Calculated properties

## InGaZnO₄ (amorphous), O atom (bonded to 3 In and 1 Zn; 3.04 Å from the defect) at an O vacancy holding one H (charge +1; as H on metal; the missing O was bonded to 1 In, 1 Ga and 1 Zn; nearest metals Ga at 1.8 Å, Zn at 2.1 Å, In at 2.4 Å, Zn at 3.0 Å and Ga at 3.5 Å)
HSE06 on r2SCAN geometries results
remark: such values missed their lab check; a learned potential made the glass; includes a lasting rearrangement of the glass
quadrupole coupling C_Q of ¹⁷O: -3.53 MHz

## amorphous In-Ga-Zn oxide (In:Ga:Zn = 1:3:6), O atom (of a hydroxyl; neighbours Zn at 1.98 Å (which has 4 O), In at 2.13 Å (5 O); H at 0.970 Å; 0.97 Å from the defect) at an O vacancy holding two H (charge +2; as one H on metal and a hydroxyl; the missing O was bonded to 1 Ga and 3 Zn; nearest metals Ga at 1.8 Å, Zn at 2.1 Å, Zn at 2.3 Å, Zn at 2.8 Å and Zn at 3.3 Å)
HSE06 on r2SCAN geometries results
remark: such values missed their lab check; a learned potential made the glass; the structure isn't a minimum in HSE06; the sign means little, as η is near 1
quadrupole coupling C_Q of ¹⁷O: 7.56 MHz
field-gradient asymmetry η: 0.87

## amorphous indium gallium zinc oxide with an atomic ratio of In:Ga:Zn = 1:1:4, O atom (bonded to 1 Ga and 3 Zn; 3.12 Å from the defect) at an O vacancy holding one H (charge +1; as H on metal; the missing O was bonded to 1 In and 3 Zn; nearest metals Zn at 1.9 Å, Zn at 1.9 Å, Zn at 1.9 Å, In at 2.4 Å and Zn at 3.4 Å)
HSE06 on r2SCAN geometries results
remark: such values missed their lab check; a learned potential made the glass
quadrupole coupling C_Q of ¹⁷O: 2.57 MHz

## amorphous indium gallium zinc oxide with an atomic ratio of In:Ga:Zn = 4:1:1, O atom (bonded to 2 In and 1 Ga; 3.58 Å from the defect) at interstitial H (charge -1; as a hydroxyl; nearest metals Zn at 2.2 Å, In at 2.4 Å, In at 2.6 Å, Ga at 2.7 Å and Zn at 3.2 Å)
r²SCAN results
remark: such values missed their lab check; a learned potential made the glass; the structure isn't a minimum in HSE06; metals trap two of the electrons, and in HSE06 such forms are almost never as stable as charge +1; includes a lasting rearrangement of the glass
quadrupole coupling C_Q of ¹⁷O: 4.38 MHz
field-gradient asymmetry η: 0.34

## amorphous indium zinc oxide with an atomic In:Zn ratio of 2:1, O atom (bonded to 2 In and 2 Zn at 1.98 to 2.34 Å), quenched structure 2, no defects
r²SCAN results
remark: such values missed their lab check; a learned potential made the glass
quadrupole coupling C_Q of ¹⁷O: -2.55 MHz
field-gradient asymmetry η: 0.08

## amorphous indium gallium zinc oxide with an atomic ratio of In:Ga:Zn = 5:1:6, O atom (bonded to 1 In and 3 Zn at 2.01 to 2.17 Å), quenched structure 1, no defects
HSE06 on r2SCAN geometries results
remark: such values missed their lab check; a learned potential made the glass
quadrupole coupling C_Q of ¹⁷O: 2.18 MHz

## amorphous indium gallium zinc oxide with an atomic ratio of In:Ga:Zn = 10:1:1, O atom (bonded to 4 In at 2.07 to 2.33 Å) (the lower in coupling of 2 such), quenched structure 3, no defects
HSE06 on r2SCAN geometries results
remark: such values missed their lab check; a learned potential made the glass
quadrupole coupling C_Q of ¹⁷O: -3.22 MHz

## amorphous indium gallium zinc oxide with an atomic ratio of In:Ga:Zn = 3:1:1, O atom (bonded to 3 In and 1 Zn; 3.69 Å from the defect) at an O vacancy holding one H (charge -1; as H on metal; the missing O was bonded to 2 In and 1 Zn; nearest metals In at 1.6 Å, In at 2.1 Å, In at 2.2 Å, Zn at 2.6 Å and Zn at 3.1 Å)
r²SCAN results
remark: such values missed their lab check; a learned potential made the glass; it may ionize in a larger cell; metals trap two of the electrons, and in HSE06 such forms are almost never as stable as charge +1
quadrupole coupling C_Q of ¹⁷O: 3.04 MHz
field-gradient asymmetry η: 0.75

## amorphous indium gallium oxide with an atomic In:Ga ratio of 3:1, O atom (bonded to 3 In and 1 Ga; 2.52 Å from the defect) at interstitial H (charge -1; as a hydroxyl; nearest metals Ga at 2.5 Å, Ga at 2.5 Å, In at 2.5 Å, In at 2.6 Å and In at 2.7 Å)
HSE06 on r2SCAN geometries results
remark: such values missed their lab check; a learned potential made the glass; metals trap two of the electrons, and in HSE06 such forms are almost never as stable as charge +1
quadrupole coupling C_Q of ¹⁷O: -2.10 MHz

## amorphous In-Ga-Zn oxide (In:Ga:Zn = 3:1:2), O atom (bonded to 1 In and 3 Zn at 1.92 to 2.14 Å), defect-free, quenched sample 3
LAK on r2SCAN geometries results
remark: such values missed their lab check; a learned potential made the glass
quadrupole coupling C_Q of ¹⁷O: 1.81 MHz